Computed values

DD-r²SCAN run on diamond (carbon), O_C-B_C complex, lowest-energy structure taken separately for each charge finished: lowest of the three principal elastic dipole components, charge +1, Fermi level pinned to the VBM (positive = lattice dilation) = 6.4 eV, middle eigenvalue of the elastic dipole tensor, charge state +1, EF at the valence band maximum (positive for lattice expansion) = 9.1 eV, largest eigenvalue of the defect force-dipole tensor at charge +1, with the Fermi level at the valence band edge (positive when the defect expands the lattice) = 9.1 eV
HSE06 run on α-quartz silica in #154, Cu_i-C_O complex, lowest-energy structure taken separately for each charge (remark: the spin is unsure; the supercell may bias an open shell's anisotropy; not checked against measurements) finished: lowest of the three principal elastic dipole components, charge +1, Fermi level pinned to the VBM (positive = lattice dilation) = 1.8 eV, middle eigenvalue of the elastic dipole tensor, charge state +1, EF at the valence band maximum (positive for lattice expansion) = 1.9 eV, largest eigenvalue of the defect force-dipole tensor at charge +1, with the Fermi level at the valence band edge (positive when the defect expands the lattice) = 7.3 eV
PBEsol run on rock-salt tantalum carbide in #225, Cu_Ta (remark: not checked against measurements) finished: algebraically smallest eigenvalue of Pij, the elastic dipole tensor (positive if the crystal expands) = -1.8 eV, middle principal value of the elastic dipole tensor Pij (positive = expands the crystal) = -1.8 eV, P1 (elastic dipole principal values ordered P1 ≥ P2 ≥ P3, positive for dilatation of the crystal) = -0.6 eV
DD-r²SCAN run on rutile tin dioxide in #136, Rh_Sn, lowest-energy structure taken separately for each charge (remark: the supercell may bias an open shell's anisotropy; not checked against measurements) finished: P_min (q = 0), lowest principal value of the elastic dipole tensor Pij (P > 0 for expansion) = -7.8 eV, intermediate eigenvalue of the elastic dipole tensor in charge state 0 (positive for lattice expansion) = -6.0 eV, largest principal value of the elastic dipole tensor in charge state 0 (positive for lattice expansion) = -5.8 eV
DD-r²SCAN run on silicon, Mn_i-Au_Si complex, lowest-energy structure taken separately for each charge finished: lowest of the three principal elastic dipole components, charge +1, Fermi level pinned to the VBM (positive = lattice dilation) = 3.6 eV, middle eigenvalue of the elastic dipole tensor, charge state +1, EF at the valence band maximum (positive for lattice expansion) = 3.6 eV, largest eigenvalue of the defect force-dipole tensor at charge +1, with the Fermi level at the valence band edge (positive when the defect expands the lattice) = 13.2 eV
DD-r²SCAN run on wurtzite AlN in P63mc, Be on Al's site next to Si on Al's site, in its lowest form at each charge (remark: not checked against measurements) finished: lowest of the three principal elastic dipole components, charge +1, Fermi level pinned to the VBM (positive = lattice dilation) = -11.9 eV, middle eigenvalue of the elastic dipole tensor, charge state +1, EF at the valence band maximum (positive for lattice expansion) = -11.9 eV, largest eigenvalue of the defect force-dipole tensor at charge +1, with the Fermi level at the valence band edge (positive when the defect expands the lattice) = 2.3 eV
DD-r²SCAN run on HZO in #7, V_Hf-Ta_Hf complex, ordered phase of the alloy, minimum-energy defect configuration at each q (remark: not checked against measurements) finished: lowest of the three principal elastic dipole components, charge -3, Fermi level pinned to the VBM (positive = lattice dilation) = 1.0 eV, middle eigenvalue of the elastic dipole tensor, charge state -3, EF at the valence band maximum (positive for lattice expansion) = 8.5 eV, largest eigenvalue of the defect force-dipole tensor at charge -3, with the Fermi level at the valence band edge (positive when the defect expands the lattice) = 10.8 eV
DD-r²SCAN run on sphalerite (zinc sulfide), V_S-Ag_Zn complex, lowest-energy structure taken separately for each charge (remark: not checked against measurements) finished: lowest of the three principal elastic dipole components, charge +1, Fermi level pinned to the VBM (positive = lattice dilation) = 7.3 eV, middle eigenvalue of the elastic dipole tensor, charge state +1, EF at the valence band maximum (positive for lattice expansion) = 12.1 eV, largest eigenvalue of the defect force-dipole tensor at charge +1, with the Fermi level at the valence band edge (positive when the defect expands the lattice) = 12.1 eV
DD-r²SCAN run on beta-Si3N4 in P63/m, B on Si's site next to Ti on Si's site, in its lowest form at each charge (remark: the supercell may bias an open shell's anisotropy; not checked against measurements) finished: P_min (q = 0), lowest principal value of the elastic dipole tensor Pij (P > 0 for expansion) = -3.3 eV, intermediate eigenvalue of the elastic dipole tensor in charge state 0 (positive for lattice expansion) = -2.4 eV, largest principal value of the elastic dipole tensor in charge state 0 (positive for lattice expansion) = 5.1 eV
HSE06 run on C-type yttrium oxide, V_Y-Mg_Y complex, most stable configuration on the diffusion path (remark: the pair may not be bound; a rival form or path lies close; not checked against measurements) finished: lowest of the three principal elastic dipole components, charge -4, Fermi level pinned to the VBM (positive = lattice dilation) = 6.3 eV, middle eigenvalue of the elastic dipole tensor, charge state -4, EF at the valence band maximum (positive for lattice expansion) = 7.9 eV, largest eigenvalue of the defect force-dipole tensor at charge -4, with the Fermi level at the valence band edge (positive when the defect expands the lattice) = 16.5 eV
HSE06 run on wurtzite GaN in P63mc, Mn on Ga's site next to O on N's site, in its lowest form at each charge (remark: not checked against measurements) finished: P_min (q = 0), lowest principal value of the elastic dipole tensor Pij (P > 0 for expansion) = 4.3 eV, intermediate eigenvalue of the elastic dipole tensor in charge state 0 (positive for lattice expansion) = 4.9 eV, largest principal value of the elastic dipole tensor in charge state 0 (positive for lattice expansion) = 5.6 eV
HSE06 run on bixbyite indium oxide, W_In-C_O complex, lowest-energy structure taken separately for each charge (remark: not checked against measurements) finished: lowest of the three principal elastic dipole components, charge +1, Fermi level pinned to the VBM (positive = lattice dilation) = -2.6 eV, middle eigenvalue of the elastic dipole tensor, charge state +1, EF at the valence band maximum (positive for lattice expansion) = -1.6 eV, largest eigenvalue of the defect force-dipole tensor at charge +1, with the Fermi level at the valence band edge (positive when the defect expands the lattice) = 0.5 eV
PBEsol run on c-boron nitride, Ar_i, most stable configuration on the diffusion path (remark: a rival form or path lies close; not checked against measurements) finished: P_min (q = 0), lowest principal value of the elastic dipole tensor Pij (P > 0 for expansion) = 18.3 eV, intermediate eigenvalue of the elastic dipole tensor in charge state 0 (positive for lattice expansion) = 18.3 eV, largest principal value of the elastic dipole tensor in charge state 0 (positive for lattice expansion) = 99.6 eV
HSE06 run on m-zirconia, Ge_Zr-F_O complex, lowest-energy structure taken separately for each charge (remark: not checked against measurements) finished: lowest of the three principal elastic dipole components, charge -1, Fermi level pinned to the VBM (positive = lattice dilation) = 5.2 eV, middle eigenvalue of the elastic dipole tensor, charge state -1, EF at the valence band maximum (positive for lattice expansion) = 9.4 eV, largest eigenvalue of the defect force-dipole tensor at charge -1, with the Fermi level at the valence band edge (positive when the defect expands the lattice) = 12.8 eV
DD-r²SCAN run on magnesium oxide, Ti_Mg-B_Mg complex, lowest-energy structure taken separately for each charge (remark: the supercell may bias an open shell's anisotropy; not checked against measurements) finished: lowest of the three principal elastic dipole components, charge +1, Fermi level pinned to the VBM (positive = lattice dilation) = 4.3 eV, middle eigenvalue of the elastic dipole tensor, charge state +1, EF at the valence band maximum (positive for lattice expansion) = 7.3 eV, largest eigenvalue of the defect force-dipole tensor at charge +1, with the Fermi level at the valence band edge (positive when the defect expands the lattice) = 11.2 eV
DD-r²SCAN run on monoclinic hafnium oxide in #14, Li_i-Lu_Hf complex, lowest-energy structure taken separately for each charge (remark: the supercell may bias an open shell's anisotropy; not checked against measurements) finished: lowest of the three principal elastic dipole components, charge +1, Fermi level pinned to the VBM (positive = lattice dilation) = 5.1 eV, middle eigenvalue of the elastic dipole tensor, charge state +1, EF at the valence band maximum (positive for lattice expansion) = 8.1 eV, largest eigenvalue of the defect force-dipole tensor at charge +1, with the Fermi level at the valence band edge (positive when the defect expands the lattice) = 17.4 eV
r²SCAN run on hafnium silicate in #141, H_i-Ti_Hf complex, lowest-energy structure taken separately for each charge (remark: the pair may not be bound; the supercell may bias an open shell's anisotropy; not checked against measurements) finished: lowest of the three principal elastic dipole components, charge -2, Fermi level pinned to the VBM (positive = lattice dilation) = -2.4 eV, middle eigenvalue of the elastic dipole tensor, charge state -2, EF at the valence band maximum (positive for lattice expansion) = 4.4 eV, largest eigenvalue of the defect force-dipole tensor at charge -2, with the Fermi level at the valence band edge (positive when the defect expands the lattice) = 13.8 eV
r²SCAN run on zinc-blende GaP in F-43m, interstitial Br, in the lowest form on its migration path (remark: not checked against measurements) finished: lowest of the three principal elastic dipole components, charge +1, Fermi level pinned to the VBM (positive = lattice dilation) = 8.4 eV, middle eigenvalue of the elastic dipole tensor, charge state +1, EF at the valence band maximum (positive for lattice expansion) = 9.2 eV, largest eigenvalue of the defect force-dipole tensor at charge +1, with the Fermi level at the valence band edge (positive when the defect expands the lattice) = 30.0 eV
r²SCAN run on rhombohedral perovskite lanthanum aluminate, As_i, most stable configuration on the diffusion path (remark: rough, as the host's stress is far from linear; depends on the cell's size; a rival form or path lies close; not checked against measurements) finished: lowest of the three principal elastic dipole components, charge -1, Fermi level pinned to the VBM (positive = lattice dilation) = 34.5 eV, middle eigenvalue of the elastic dipole tensor, charge state -1, EF at the valence band maximum (positive for lattice expansion) = 39.5 eV, largest eigenvalue of the defect force-dipole tensor at charge -1, with the Fermi level at the valence band edge (positive when the defect expands the lattice) = 53.9 eV
r²SCAN run on bromellite (beryllium oxide), Pd_i, most stable configuration on the diffusion path (remark: not checked against measurements) finished: P_min (q = 0), lowest principal value of the elastic dipole tensor Pij (P > 0 for expansion) = 25.0 eV, intermediate eigenvalue of the elastic dipole tensor in charge state 0 (positive for lattice expansion) = 31.7 eV, largest principal value of the elastic dipole tensor in charge state 0 (positive for lattice expansion) = 40.1 eV
r²SCAN run on alpha-quartz germanium dioxide in #152, Mg_Ge, lowest-energy structure taken separately for each charge (remark: the supercell may bias an open shell's anisotropy; not checked against measurements) finished: lowest of the three principal elastic dipole components, charge -1, Fermi level pinned to the VBM (positive = lattice dilation) = -2.7 eV, middle eigenvalue of the elastic dipole tensor, charge state -1, EF at the valence band maximum (positive for lattice expansion) = 0.7 eV, largest eigenvalue of the defect force-dipole tensor at charge -1, with the Fermi level at the valence band edge (positive when the defect expands the lattice) = 5.2 eV
HSE06 run on sinoite (disilicon dinitride oxide), O_N-B_Si complex, lowest-energy structure taken separately for each charge (remark: not checked against measurements) finished: P_min (q = 0), lowest principal value of the elastic dipole tensor Pij (P > 0 for expansion) = -13.9 eV, intermediate eigenvalue of the elastic dipole tensor in charge state 0 (positive for lattice expansion) = -6.8 eV, largest principal value of the elastic dipole tensor in charge state 0 (positive for lattice expansion) = 2.6 eV
r²SCAN run on wurtzite ZnO in P63mc, Li on Zn's site next to S on O's site, in its lowest form at each charge (remark: not checked against measurements) finished: lowest of the three principal elastic dipole components, charge -1, Fermi level pinned to the VBM (positive = lattice dilation) = 6.0 eV, middle eigenvalue of the elastic dipole tensor, charge state -1, EF at the valence band maximum (positive for lattice expansion) = 6.5 eV, largest eigenvalue of the defect force-dipole tensor at charge -1, with the Fermi level at the valence band edge (positive when the defect expands the lattice) = 7.2 eV
RPBE run on θ-tantalum nitride in #187, complex formed by a tantalum vacancy and vanadium substituting for tantalum, most stable configuration on the diffusion path (remark: not checked against measurements) finished: algebraically smallest eigenvalue of Pij, the elastic dipole tensor (positive if the crystal expands) = -29.4 eV, middle principal value of the elastic dipole tensor Pij (positive = expands the crystal) = -8.9 eV, P1 (elastic dipole principal values ordered P1 ≥ P2 ≥ P3, positive for dilatation of the crystal) = -6.1 eV
r²SCAN run on θ-alumina, N_i, most stable configuration on the diffusion path (remark: a rival form or path lies close; not checked against measurements) finished: lowest of the three principal elastic dipole components, charge -3, Fermi level pinned to the VBM (positive = lattice dilation) = 10.4 eV, middle eigenvalue of the elastic dipole tensor, charge state -3, EF at the valence band maximum (positive for lattice expansion) = 26.2 eV, largest eigenvalue of the defect force-dipole tensor at charge -3, with the Fermi level at the valence band edge (positive when the defect expands the lattice) = 28.6 eV
HSE06 run on zinc-blende GaAs in F-43m, Mo on Ga's site, in its lowest form at each charge (remark: the spin is unsure) finished: P_min (q = 0), lowest principal value of the elastic dipole tensor Pij (P > 0 for expansion) = 0.8 eV, intermediate eigenvalue of the elastic dipole tensor in charge state 0 (positive for lattice expansion) = 0.8 eV, largest principal value of the elastic dipole tensor in charge state 0 (positive for lattice expansion) = 1.9 eV
DD-r²SCAN run on germanium, V_Ge-Sb_Ge complex, lowest-energy structure taken separately for each charge (remark: the spin is unsure) finished: lowest of the three principal elastic dipole components, charge -1, Fermi level pinned to the VBM (positive = lattice dilation) = -5.9 eV, middle eigenvalue of the elastic dipole tensor, charge state -1, EF at the valence band maximum (positive for lattice expansion) = -5.9 eV, largest eigenvalue of the defect force-dipole tensor at charge -1, with the Fermi level at the valence band edge (positive when the defect expands the lattice) = 0.7 eV
DD-r²SCAN run on aluminum arsenide, V_As-Si_Al complex, lowest-energy structure taken separately for each charge (remark: not checked against measurements) finished: P_min (q = 0), lowest principal value of the elastic dipole tensor Pij (P > 0 for expansion) = -17.0 eV, intermediate eigenvalue of the elastic dipole tensor in charge state 0 (positive for lattice expansion) = -17.0 eV, largest principal value of the elastic dipole tensor in charge state 0 (positive for lattice expansion) = 1.0 eV
r²SCAN run on 4H-silicon carbide in #186, Mg_Si-Al_Si complex, lowest-energy structure taken separately for each charge (remark: the spin is unsure; not checked against measurements) finished: lowest of the three principal elastic dipole components, charge -1, Fermi level pinned to the VBM (positive = lattice dilation) = 12.3 eV, middle eigenvalue of the elastic dipole tensor, charge state -1, EF at the valence band maximum (positive for lattice expansion) = 15.9 eV, largest eigenvalue of the defect force-dipole tensor at charge -1, with the Fermi level at the valence band edge (positive when the defect expands the lattice) = 18.9 eV
HSE06 run on cadmium telluride, V_Cd, lowest-energy structure taken separately for each charge (remark: not checked against measurements) finished: P_min (q = 0), lowest principal value of the elastic dipole tensor Pij (P > 0 for expansion) = -4.1 eV, intermediate eigenvalue of the elastic dipole tensor in charge state 0 (positive for lattice expansion) = -1.1 eV, largest principal value of the elastic dipole tensor in charge state 0 (positive for lattice expansion) = 0.8 eV
RPBE run on Ta in Im-3m, Co on Ta's site next to a vacancy of Ta, in the lowest form on its migration path (remark: the same calculation in PBEsol missed its lab check) finished: algebraically smallest eigenvalue of Pij, the elastic dipole tensor (positive if the crystal expands) = -19.4 eV, middle principal value of the elastic dipole tensor Pij (positive = expands the crystal) = -19.4 eV, P1 (elastic dipole principal values ordered P1 ≥ P2 ≥ P3, positive for dilatation of the crystal) = -19.1 eV
DD-r²SCAN run on β-gallium oxide in #12, Fe_Ga-C_O complex, lowest-energy structure taken separately for each charge (remark: the supercell may bias an open shell's anisotropy; not checked against measurements) finished: lowest of the three principal elastic dipole components, charge +1, Fermi level pinned to the VBM (positive = lattice dilation) = -3.9 eV, middle eigenvalue of the elastic dipole tensor, charge state +1, EF at the valence band maximum (positive for lattice expansion) = 10.9 eV, largest eigenvalue of the defect force-dipole tensor at charge +1, with the Fermi level at the valence band edge (positive when the defect expands the lattice) = 13.2 eV